Computed values

Compound  System  Method  Remark  Transition level above valence band of GaN (+2/0) [eV]
an O vacancy near the interface of Al2O3 on GaN(0001)  4.8 Å into the amorphous Al2O3 from interface 1, the Ga face, (0001), of GaN against Al2O3, at a site bonded to 3 Al  DFT (r2SCAN)  one site in one model; a lower structure may be missing; the same calculation in HSE06 missed its lab check  1.48